r2SCAN meta-GGA run on LiSb3O8 [P21/c], neutral V_Li, 48-atom host supercell, chemical potentials taken from the elemental phases finished: formation enthalpy = 6.46 eV
r2SCAN meta-GGA run on Ge3Si3N8 [Cc], neutral V_Ge (site 1 of 3), 28-atom host supercell, chemical potentials taken from the elemental phases finished: formation enthalpy = 7.73 eV
HSE06 hybrid DFT run on ScNa2KI6 [R3], neutral V_I (site 2 of 2), 30-atom host supercell, chemical potentials taken from the elemental phases (remark: doubtful: it includes the strain energy of another functional's geometry) finished: formation enthalpy = 2.75 eV
rVV10 run on LaF2I [R-3m], neutral F vacancy (6-fold site), 32-atom cell, from the pure elements finished: formation enthalpy = 6.20 eV
PET-OMat-S (machine-learned potential) run on Sn4Au3AgLa2 [P-4m2], neutral V_Sn (site 1 of 3), 30-atom host supercell, chemical potentials taken from the elemental phases finished: formation enthalpy = 0.93 eV
r2SCAN meta-GGA run on SnAuSb2 [I-42d], neutral V_Sb, 32-atom host supercell, chemical potentials taken from the elemental phases finished: formation enthalpy = 1.79 eV
r2SCAN meta-GGA run on AlGa2N2P [P3m1], neutral V_Ga (next to 1 N), 24-atom host supercell, chemical potentials taken from the elemental phases finished: formation enthalpy = 1.31 eV
r2SCAN meta-GGA run on CuPtBa2Sb2 [P-6m2], neutral V_Sb (next to 3 Cu), 24-atom host supercell, chemical potentials taken from the elemental phases (remark: doubtful) finished: formation enthalpy = 3.20 eV
MACE-MPA-0 (machine-learned potential) run on PtHfSi [P21/m], neutral Pt_i, 36-atom host supercell, chemical potentials taken from the elemental phases finished: formation enthalpy = 3.41 eV
DFT (PBEsol) run on Pt2Ge [I4/mmm], neutral Pt vacancy, 24-atom cell, Ge-rich finished: formation enthalpy = 0.63 eV
HSE06 hybrid DFT run on Sn2CaS4 [Ama2], neutral V_S (3-fold site), 28-atom host supercell, chemical potentials taken from the elemental phases finished: formation enthalpy = 1.16 eV
DFT (PBEsol) run on Ag3Al5 [P1], neutral Al vacancy (site 3 of 5), 32-atom cell, Ag-rich (remark: doubtful) finished: formation enthalpy = 0.86 eV
DFT (PBEsol) run on AlPt2CaGe [P4/nmm], neutral V_Al, 30-atom host supercell, chemical potentials taken from the elemental phases finished: formation enthalpy = 2.49 eV
DFT (PBEsol) run on Hf4GaAlN2 [P-6m2], neutral Al vacancy, 32-atom cell, from the pure elements finished: formation enthalpy = 3.22 eV
r2SCAN meta-GGA run on ScFe4Si2 [P42/mnm], neutral Fe vacancy, 28-atom cell, from the pure elements (remark: doubtful: it relaxed to a cell whose proportions differ from the given one's by over 8%) finished: formation enthalpy = 1.54 eV
r2SCAN+SOC run on Cu4Pd4Pt [I4/mmm], neutral V_Cu, 27-atom host supercell, chemical potentials taken from the elemental phases (remark: doubtful: it includes the strain energy of another functional's geometry) finished: formation enthalpy = 1.45 eV
optPBE-vdW run on La3InO3 [C2/m], neutral O vacancy (site 2 of 3), 28-atom cell, from the pure elements (remark: doubtful: it includes the strain energy of another functional's geometry) finished: formation enthalpy = 6.28 eV
DFT (PBEsol) run on Si5Ge3Sn2 [Cm], neutral V_Si (site 1 of 5), 30-atom host supercell, chemical potentials taken from the elemental phases finished: formation enthalpy = 2.15 eV
r2SCAN+rVV10 run on FePtPdCu [I-4m2], neutral Pd vacancy, 32-atom cell, from the pure elements finished: formation enthalpy = 2.00 eV
DFT-LDA run on Ni2La2GeAs [P-6m2], neutral Ge_i, 24-atom host supercell, chemical potentials taken from the elemental phases (remark: doubtful: it includes the strain energy of another functional's geometry) finished: formation enthalpy = -0.18 eV
r2SCAN meta-GGA run on InRh2Si [P4/mmm], neutral V_Rh, 32-atom host supercell, chemical potentials taken from the elemental phases finished: formation enthalpy = 1.68 eV
OFR2 run on ZnPd14As [Amm2], neutral V_Pd (site 6 of 7), 32-atom host supercell, chemical potentials taken from the elemental phases (remark: doubtful: it includes the strain energy of another functional's geometry) finished: formation enthalpy = 1.01 eV
DFT (PBEsol) run on La4Ge3 [I-43d], neutral Ge vacancy, 28-atom cell, Ge-rich finished: formation enthalpy = 2.48 eV
r2SCAN+D3(BJ) run on Sn3In3Se8 [R-3m], neutral Sn_Se (next to 2 In and 2 Sn), 28-atom host supercell, chemical potentials taken from the elemental phases (remark: doubtful: it includes the strain energy of another functional's geometry) finished: formation enthalpy = 0.31 eV